DFT results

At the r2SCAN+rVV10 level, the (100) surface of HInO2 in Pmn21 (6.7 Å film) shows an electron affinity of 4.69 eV.
At the PBEsol level, the (001) surface of rock-salt SnTe in Fm$\bar{3}$m (6.3 Å film) shows a mean distance to the nearest neighbour of 2.897 Å, a distance between the film's outermost nuclei of 3.177 Å and a shortest distance between two atoms of 2.897 Å.
At the r2SCAN level, the (010) surface of monoclinic YIn$_{2}$GaN$_{4}$ in Cm (8.9 Å film) shows a surface energy of 1.25 J/m².
According to PBE, trigonal CoRh$_{2}$Al$_{3}$ in P$\bar{3}$m1 has a bulk modulus of 190 GPa.
At the SevenNet-0 (machine-learned potential) level, the (110) surface of zinc-blende FeN in F-43m (5.9 Å film) shows a surface energy of 1.08 J/m².
According to PBEsol, the (11$\bar{2}$0) surface of rhombohedral FePd in R$\bar{3}$m (6.7 Å film) has a net moment of 1.68 μB per atom.
At the r2SCAN level, Pb on the Cu site in sulvanite Cu$_{3}$NbS$_{4}$ in P$\bar{4}$3m (1 in 12) shows a net spin moment of the cell of 1 μB and a largest spin moment on one atom of 0.329 μB.
At the PBE level, S on the P site in rhombohedral ordered InP$_{0.5}$Sb$_{0.5}$ in R3m (25% S) shows a lattice constant a of 4.506 Å, a lattice constant c of 21.80 Å, a mean distance from the doped site to its 4 nearest neighbours of 2.745 Å and a change in volume per atom of 2.062 %.
According to AM05, tetragonal FeCo$_{3}$PtNi$_{3}$ in P4mm has a net moment of 1.29 μB per atom.
At the PBE level, a two-dimensional structure of rhombohedral Bi$_{2}$Te$_{2}$Se in R$\bar{3}$m (2 layers) shows an electron affinity of 4.57 eV.
At the LDA level, a two-dimensional structure of monoclinic NaBiCl$_{4}$ in C2/m (2 layers) shows an electron affinity of 5.11 eV.
According to rev-vdW-DF2, a two-dimensional structure of Hf$_{3}$ZrSe$_{5}$S$_{3}$ has an electron affinity of 5.42 eV.
According to PET-OMAD-S (machine-learned potential), rock-salt HfC has a shear modulus (Hill average) of 160.0 GPa, a Young's modulus (Hill average) of 388.8 GPa, an elastic constant C11 of 513.5 GPa, an elastic constant C12 of 84.03 GPa, an elastic constant C44 of 131.2 GPa and a Poisson's ratio (Hill average) of 0.215. When HfC (Fm-3m) is measured, the shear modulus is 179 GPa (rock salt), the Young's modulus is 400 GPa (293 K), the C11 is 500 GPa (B1 NaCl, 298 K), the C12 is 114 GPa (B1 NaCl, 298 K), the C44 is 180 GPa (B1 NaCl, 298 K) and the Poisson's ratio is 0.17 (rock salt).
According to r2SCAN, hexagonal MgYAg in P$\bar{6}$2m has a density of states within about 0.2 eV of the Fermi level of 0.809 states/eV per atom.
At the PBE level, orthorhombic K$_{2}$NaAlAsP in Ima2 shows a mean electron mass of 0.18 electron masses.
According to PBE, TaTi in Pm-3m has a density of states within about 0.4 eV of the Fermi level of 1.831 states/eV per atom and an energy of mixing from Ta and Ti in the Im-3m structure of 55.56 meV/atom.
At the PBEsol level, cubic Fe$_{7}$Co in Im$\bar{3}$m shows a spin polarisation near the Fermi level of 18.73 % and a largest spin moment on one atom of 2.438 μB.
According to PBE, I on the S site (next to 1 Pt and 2 Zr) in a sheet of ZrPtS$_{2}$Se$_{2}$ (8.33% I) (remark: doubtful) has an electron affinity of 5.29 eV.
According to MACE-MPA-0+D3(BJ) (machine-learned potential), a two-dimensional structure of Ga$_{6}$Se$_{3}$TeS$_{2}$ has a highest zone-centre vibration of the computed cell of 296.2 cm⁻¹.
According to LDA, a neutral vacant P site in rhombohedral Ba$_{2}$PCl in R$\bar{3}$m (28-atom cell) has a mean outward shift of the defect site's first shell of neighbours of 0.054 Å and a largest shift of a host atom of 0.057 Å.
At the r2SCAN level, monoclinic Ag$_{2}$Ni$_{3}$Sn$_{2}$ in Cm shows a density of states within about 0.2 eV of the Fermi level of 0.594 states/eV per atom.
According to PET-OMAD-S (machine-learned potential), tetragonal ScZr$_{2}$C$_{3}$ in I4/mmm has an energy of formation of -0.71 eV per atom.
At the PBE level, delta-ZnCl$_{2}$ shows a calculated smallest direct gap of 4.144 eV.
According to r2SCAN, the (010) surface of monoclinic In$_{3}$GaAs$_{2}$Sb$_{2}$ in Cm (8.8 Å film) has an electron affinity of 3.89 eV.